At the one-shot HSE06 on r2SCAN+rVV10 orbitals and geometries level, an isolated ZnO(11-20) slab of 14 cation planes built from the P6_3mc wurtzite phase (clean surface) (remark: not checked against measurements) shows a surface energy per unit area (mean of both faces) of 1.0 J m⁻² and an energy above the bulk wurtzite phase (P63mc) of 135.1 meV per cation.
At the one-shot HSE06 on r2SCAN+rVV10 orbitals and geometries level, a freestanding (001)-oriented ZrO2 thin film 8 cation layers thick, cut from the ferroelectric orthorhombic Pca2_1 phase (polarized along c, with OH⁻ and H⁺ bound to the positive and negative surfaces respectively, each at a coverage of 1 per 27 Å²) (remark: not checked against measurements) shows a surface energy per unit area (mean of both faces, relative to the crystal and free H2O at 0 K) of 1.2 J m⁻², an excess energy over the bulk monoclinic (P21/c) polymorph and free H2O molecules at 0 K of 308.6 meV per cation and a total energy of the corresponding bulk phase relative to the bulk m-phase (P21/c) of 62.4 meV per cation.
At the HSE06 on r2SCAN+rVV10 geometries level, a free-standing (112) film of 8 cation layers cut from tetragonal (P42/nmc) Hf0.5Zr0.5O2 (indexed on a 3.6 × 3.6 × 5.2 Å cell, Hf and Zr in alternate planes, with 3 × (O replaced by NH) on each face per 37 Å² cell) (remark: not checked against measurements) shows a surface energy per unit area (mean of both faces, relative to the crystal and free NH3 and H2O at 0 K) of 2.6 J m⁻², an excess energy over the bulk monoclinic (P21/c) polymorph and free NH3 and H2O molecules at 0 K of 880.4 meV per cation and a total energy of the corresponding bulk phase relative to the bulk m-phase (P21/c) of 124.8 meV per cation.
At the PBEsol on r2SCAN+rVV10 geometries level, a free-standing (110) film of 5 cation layers cut from α-PbO2-type (Pbcn) GeO2 (indexed on a 4.3 × 5.3 × 4.8 Å cell, bare) (remark: not checked against measurements) shows a surface energy per unit area (mean of both faces) of 1.3 J m⁻², an energy with the rutile-structured bulk (P42/mnm) taken as zero of 362.7 meV per cation, a relative energy of the corresponding bulk phase (bulk rutile, P42/mnm, taken as zero) of 98.0 meV per cation and an abs. face-to-face vacuum-level offset of 0.01 eV.
At the r2SCAN+rVV10//rev-vdW-DF2 level, a (1 1 1)-oriented IrSi surface (Pnma) (outer planes as cut: Si/Ir/Ir/Si at depths of 0.0/0.8/1.1/1.9 Å, axes: 5.6 × 3.3 × 6.3 Å) (remark: not checked against measurements; the surface reconstructs far from this termination) shows a surface energy per unit area of 2.7 J m⁻².
At the optB88-vdW//rev-vdW-DF2 level, a (1 0 1)-oriented NiSi surface (Pnma) (outer planes as cut: Si/Si/Si/Ni at depths of 0.0/0.7/1.4/1.5 Å, axes: 5.2 × 3.4 × 5.6 Å) (remark: not checked against measurements) shows a surface energy per unit area (at mid-range chemical potentials) of 2.1 J m⁻².
According to PBEsol on r2SCAN+rVV10 geometries, a freestanding MgO thin film with (110) surfaces and 10 cation layers derived from the Fm-3m rocksalt structure (2×2 in-plane cell, 2 excess O bonded as peroxide on each of the two surfaces per 50 Å²) (remark: not checked against measurements) has a surface energy per unit area (mean of both faces, relative to the crystal and free O2 at 0 K) of 2.1 J m⁻², an energy relative to the bulk rock salt (Fm-3m) phase and free O2 at 0 K of 327.7 meV per cation, a chemisorption energy per O from O2 as a peroxo species on the bare film (negative when favoured) of -0.382 eV and an abs. face-to-face vacuum-level offset of 0.00 eV.
According to r2SCAN+rVV10, an m-HfO2 (111) slab in vacuum (P21/c, 5 cation layers) (+3% in-plane biaxial strain, unpassivated) (remark: not checked against measurements) has a surface energy per unit area (mean of both faces, relative to the equally strained crystal) of 1.8 J m⁻², an energy with respect to strain-free monoclinic bulk (P21/c) of 649.2 meV per cation, a relative energy of the identically strained bulk counterpart (unstrained monoclinic P21/c bulk taken as zero) of 63.8 meV per cation and an abs. face-to-face vacuum-level offset of 0.00 eV.
According to r2SCAN on r2SCAN+rVV10 geometries, a free-standing (001) film of 6 cation layers cut from θ (C2/m) Al2O3 (indexed on a 11.8 × 2.9 × 5.6 Å cell, 2×1 cell, with 2 × (O replaced by NH) on each face per 34 Å² cell) (remark: not checked against measurements) has a surface energy per unit area (mean of both faces, relative to the crystal and free NH3 and H2O at 0 K) of 2.7 J m⁻², an energy relative to the bulk α (corundum, R-3c) phase and free NH3 and H2O at 0 K of 543.4 meV per cation, an energy of the crystal that it was cut from relative to the bulk α (corundum, R-3c) phase of 54.6 meV per cation and a substitution energy relative to the clean slab, per O replaced by NH, with NH3 as reactant and H2O as by-product (negative if exothermic) of 0.261 eV.
According to DFT (PBEsol), the (7 -1 1) face of TiN (Fm-3m) (unreconstructed vicinal with (100) terraces, next-to-lowest-energy edge termination in PBEsol with chemical potentials halfway between their limits, least coordinated site 3-coordinate Ti, 0.5 N missing per repeat compared with bulk and terraces) (remark: not checked against measurements) has a surface energy per unit area (chemical potentials midway between the pure elements' limits) of 2.2 J m⁻².
At the DFT (PBEsol) level, a (1 3 2)-oriented Al3Sc surface (L12 structure, unreconstructed, vicinal to (111), second lowest-energy edge termination in PBEsol at midway chemical potentials, whose least coordinated atom is Al with 6 neighbours, with 0.33 fewer Sc atoms per period than the crystal and its terraces would have) (remark: not checked against measurements) shows a surface energy per unit area (chemical potentials midway between the pure elements' limits) of 1.7 J m⁻².
At the r2SCAN+rVV10 level, a free-standing (101) film of 4 cation layers cut from anatase (I41/amd) TiO2 (2×1 cell, with 4 H2O taken up on each face per 39 Å² cell) (remark: this method missed its lab check) shows a surface energy per unit area (mean of both faces, relative to the crystal and free H2O at 0 K) of -0.7 J m⁻² and a reaction energy per H2O taken up by the bare film (negative if exothermic) of -0.950 eV.
According to r2SCAN+rVV10, an isolated AlN(10-10) slab of 3 cation planes built from the P6_3mc wurtzite phase (clean surface) (remark: not checked against measurements; it may have no barrier to the lower form; only metastable) has a surface energy per unit area (mean of both faces) of 2.6 J m⁻², an energy above the bulk wurtzite phase (P63mc) of 837.9 meV per cation, a ΔE above the lowest-energy configuration found for the same film of 19 meV per cation and an abs. face-to-face vacuum-level offset of 0.01 eV.
At the DFT (PBEsol) level, the (3 2 -3) face of MoSi2 (C11b structure, unreconstructed, vicinal to (110)) (remark: not checked against measurements) shows a surface energy per unit area of 2.7 J m⁻².
According to r2SCAN+rVV10//rev-vdW-DF2, a (10-10)-oriented NbSi2 surface (P6422) (outer planes as cut: Nb2/Si/Si2/Nb at depths of 0.0/0.8/1.4/2.1 Å) (remark: not checked against measurements) has a surface energy per unit area (at mid-range chemical potentials) of 3.4 J m⁻².
According to rev-vdW-DF2, a (0 0 1)-oriented Rh2Si surface (Pnma) (outer planes as cut: Rh/Rh/Si/Rh at depths of 0.0/0.8/1.5/1.7 Å, axes: 5.5 × 3.9 × 7.4 Å) (remark: not checked against measurements) has a surface energy per unit area (at mid-range chemical potentials) of 3.0 J m⁻², a surface energy per unit area (Si-poor limit) of 2.8 J m⁻² and a surface energy per unit area (Si-rich limit) of 3.1 J m⁻².
According to RPBE//rev-vdW-DF2, the (101) surface of Ni2Si (Pnma) (outer planes as cut: Ni/Si/Ni/Ni at depths of 0.0/0.3/0.5/0.6 Å, axes: 5.0 × 3.7 × 7.0 Å) (remark: not checked against measurements) has a surface energy per unit area of 1.6 J m⁻².
According to optB88-vdW//rev-vdW-DF2, the (201) surface of CoSi (P213) (outer planes as cut: Co/Si/Si/Si at depths of 0.0/0.2/0.4/0.8 Å) (remark: not checked against measurements) has a surface energy per unit area (at mid-range chemical potentials) of 2.3 J m⁻².